Task: estimate the optB86b-vdW result for VTa2Si6 in C222, no. 21.
Answer: DOS near E_F (about ±0.2 eV) 0.422 states/eV per atom